DFT results

| crystal | symmetry | functional | λ at the reflectance dip [nm] | R_min at the reflectivity dip [%] |
|---|---|---|---|---|
| Sr₆Ag₅Zn intermetallic | Cmmm | r2SCAN | 580 | 37 |
| Sr₂Ag₃Zn intermetallic | Fmmm | r2SCAN | 750 | 59 |
| lanthanum nickel iridium arsenide (LaNiIrAs₂) | P4/nmm | r2SCAN | 530 | 35 |
| magnesium nickel phosphide (MgNi₆P₄) | P6̄m2 | r2SCAN | 470 | 39 |
| TiGaAl₂ intermetallic | P4/mmm | r2SCAN | 650 | 43 |
| nickel bismuth telluride (NiBi₃Te) | P2₁/m | r2SCAN+rVV10 | 660 | 54 |
| Cr₃Ga intermetallic | Fm3̄m | r2SCAN | 550 | 43 |
| BiGaSe | P3m1 | r2SCAN+rVV10 | 660 | 20 |
| strontium copper hydride (Sr₂CuH₆) | I4/mmm | r2SCAN | 510 | 8 |
| LaAg₂GeSi | I4mm | r2SCAN | 650 | 43 |
| Sr3Fe2NbO9 | P-3m1 | r2SCAN+U | 680 | 12 |
| BaZnGa₆ intermetallic | P4/mmm | r2SCAN | 660 | 60 |